DFT results

r2SCAN meta-GGA run on Ta5GeB2 (I4/mcm), (102) surface, slab: large finished: ΔE_H* (r2SCAN) = -1.26 eV